Calculated properties

[r2SCAN+rVV10] Al/Ce co-doped o-HfO2 (nonpolar Pbcn, 12.5 cation% Al, 6.25 cation% Ce, 3.12% of O sites vacant for charge compensation), zero stress, one Hf26Al4Ce2O62 special quasirandom structure (SQS): effective coordination number around O = 2.8, average bond length lav of O = 2.054 Å
[r2SCAN+rVV10] polar orthorhombic (Pca21) HfO2 with Gd on 12.5% of the cation sites and Nb on 12.5% of the cation sites, zero stress, one Hf24Gd4Nb4O64 special quasirandom structure (SQS): effective coordination number around O = 3.3, average bond length lav of O = 2.127 Å
[r2SCAN+rVV10] scandium-doped Hf0.5Zr0.5O2, monoclinic P21/c polymorph, 6.25% cation-site substitution, 1.56% of O sites vacant as compensation, film constrained in plane to the (111) net of the polar phase, biaxially strained by -2%, own lowest-energy orientation, alloy modeled by one Hf15Zr15Sc2O63 SQS (remark: the monoclinic phase is strongly distorted): effective coordination number around O = 3.3, average bond length lav of O = 2.122 Å
[r2SCAN+rVV10] polar orthorhombic (Pca21) Hf0.5Zr0.5O2 with Y on 6.25% of the cation sites and compensating vacancies on 1.56% of the O sites, film constrained in plane to the (111) net of the polar phase, biaxially strained by 0%, own lowest-energy orientation, alloy modeled by one Hf15Zr15Y2O63 SQS: effective coordination number around O = 3.4, average bond length lav of O = 2.141 Å
[r2SCAN+rVV10] charge-compensated Fe-doped tetragonal Hf0.5Zr0.5O2 (P42/nmc) with Fe on 6.25% of cation sites and vacancies on 1.56% of O sites, zero stress, one Hf15Zr15Fe2O63 special quasirandom structure (SQS): effective coordination number around O = 3.3, average bond length lav of O = 2.127 Å
[r2SCAN+rVV10] antipolar orthorhombic (Pbca) ZrO2 with Y on 6.25% of the cation sites, Ti on 3.12% of the cation sites and compensating vacancies on 1.56% of the O sites, stress-free, one quasi-random Zr29Y2TiO63 cell: effective coordination number around O = 3.4, average bond length lav of O = 2.140 Å
[r2SCAN+rVV10] antipolar Pbca-Hf0.5Zr0.5O2 with 6.25% of the host cations replaced by titanium, zero stress, one Hf15Zr15Ti2O64 special quasirandom structure (SQS): effective coordination number around O = 3.4, average bond length lav of O = 2.129 Å
[r2SCAN+rVV10] polar orthorhombic (Pca21) Hf0.5Zr0.5O2 with Sr on 6.25% of the cation sites and compensating vacancies on 3.12% of the O sites, zero stress, one Hf15Zr15Sr2O62 special quasirandom structure (SQS): effective coordination number around O = 3.3, average bond length lav of O = 2.134 Å
[r2SCAN+rVV10] antipolar orthorhombic (Pbca) ZrO2 with Ca on 3.12% of the cation sites and Ta on 6.25% of the cation sites, stress-free, one quasi-random Zr29Ta2CaO64 cell: effective coordination number around O = 3.4, average bond length lav of O = 2.140 Å
[r2SCAN+rVV10] polar orthorhombic (Pca21) Hf0.5Zr0.5O2 with Ga on 6.25% of the cation sites and compensating vacancies on 1.56% of the O sites, (111) film at +1% biaxial strain, one quasi-random Hf15Zr15Ga2O63 cell: effective coordination number around O = 3.3, average bond length lav of O = 2.126 Å
[r2SCAN+rVV10] Pca21-phase HfO2 doped with 6.25% La and 6.25% Al (cation-site basis) and containing 3.12% compensating O vacancies (O-site basis), zero stress, one Hf28La2Al2O62 special quasirandom structure (SQS) (remark: the polar phase is strongly distorted): effective coordination number around O = 3.2, average bond length lav of O = 2.108 Å
[r2SCAN+rVV10] polar orthorhombic (Pca21) HfO2 with Gd on 3.12% of the cation sites and Ta on 3.12% of the cation sites, zero stress, one Hf30GdTaO64 special quasirandom structure (SQS): effective coordination number around O = 3.4, average bond length lav of O = 2.130 Å
[r2SCAN+rVV10] antipolar Pbca-Hf0.5Zr0.5O2 with 6.25% of the host cations replaced by titanium, film constrained in plane to the (111) net of the polar phase, biaxially strained by +1%, own lowest-energy orientation, alloy modeled by one Hf15Zr15Ti2O64 SQS: effective coordination number around O = 3.4, average bond length lav of O = 2.139 Å
[r2SCAN+rVV10] polar orthorhombic (Pca21) Hf0.5Zr0.5O2 with Ba on 3.12% of the cation sites and compensating vacancies on 1.56% of the O sites, (001) film at 0% biaxial strain, one quasi-random Zr16Hf15BaO63 cell: effective coordination number around O = 3.3, average bond length lav of O = 2.136 Å
[r2SCAN+rVV10] monoclinic (P21/c) Hf0.75Zr0.25O2 with Sc on 6.25% of the cation sites and compensating vacancies on 1.56% of the O sites, stress-free, one quasi-random Hf23Zr7Sc2O63 cell: effective coordination number around O = 3.4, average bond length lav of O = 2.128 Å
[r2SCAN+rVV10] wurtzite ZnO with Na on 8.33% of the cation sites and Al on 8.33% of the cation sites, stress-free, one quasi-random Zn40Na4Al4O48 cell: effective coordination number around O = 3.7, average bond length lav of O = 1.944 Å
[r2SCAN+rVV10] monoclinic (P21/c) Hf0.5Zr0.5O2 with Ge on 6.25% of the cation sites, clamped to the polar phase's (111) plane at +2% biaxial strain, in its own lowest orientation, one quasi-random Hf15Zr15Ge2O64 cell: effective coordination number around O = 3.3, average bond length lav of O = 2.111 Å
[r2SCAN+rVV10] tetragonal (P42/nmc) Hf0.5Zr0.5O2 with Si on 6.25% of the cation sites, clamped to the polar phase's (111) plane at -3% biaxial strain, in its own lowest orientation, one quasi-random Hf15Zr15Si2O64 cell (remark: the tetragonal cell is distorted, and is tetragonal only on average): effective coordination number around O = 3.0, average bond length lav of O = 2.068 Å
[r2SCAN+rVV10] monoclinic (P21/c) Hf0.5Zr0.5O2 with Ca on 3.12% of the cation sites and compensating vacancies on 1.56% of the O sites, clamped to the polar phase's (001) plane at +3% biaxial strain, in its own lowest orientation, one quasi-random Zr16Hf15CaO63 cell: effective coordination number around O = 3.4, average bond length lav of O = 2.140 Å
[r2SCAN+rVV10] charge-compensated Ga-doped tetragonal Hf0.5Zr0.5O2 (P42/nmc) with Ga on 12.5% of cation sites and vacancies on 3.12% of O sites, film constrained in plane to the (111) net of the polar phase, biaxially strained by -2%, own lowest-energy orientation, alloy modeled by one Hf14Zr14Ga4O62 SQS (remark: the tetragonal cell is distorted, and is tetragonal only on average): effective coordination number around O = 3.2, average bond length lav of O = 2.102 Å
[r2SCAN+rVV10] polar orthorhombic (Pca21) Hf0.5Zr0.5O2 with Pb on 3.12% of the cation sites and compensating vacancies on 1.56% of the O sites, zero stress, one Zr16Hf15PbO63 special quasirandom structure (SQS): effective coordination number around O = 3.4, average bond length lav of O = 2.137 Å
[r2SCAN+rVV10] tetragonal (P42/nmc) Hf0.5Zr0.5O2 with Er on 6.25% of the cation sites and compensating vacancies on 1.56% of the O sites, clamped to the polar phase's (111) plane at -2% biaxial strain, in its own lowest orientation, one quasi-random Hf15Zr15Er2O63 cell (remark: the tetragonal cell is distorted, and is tetragonal only on average): effective coordination number around O = 3.4, average bond length lav of O = 2.147 Å
[r2SCAN+rVV10] charge-compensated Al-doped tetragonal Hf0.5Zr0.5O2 (P42/nmc) with Al on 12.5% of cation sites and vacancies on 3.12% of O sites, zero stress, one Hf14Zr14Al4O62 special quasirandom structure (SQS) (remark: the tetragonal cell is distorted, and is tetragonal only on average): effective coordination number around O = 3.1, average bond length lav of O = 2.083 Å
[r2SCAN+rVV10] antipolar o-ZrO2 (Pbca) containing 12.5% Al and 6.25% Ti on a cation basis plus compensating V_O on 3.12% of the O sublattice, zero stress, one Zr26Al4Ti2O62 special quasirandom structure (SQS): effective coordination number around O = 3.2, average bond length lav of O = 2.086 Å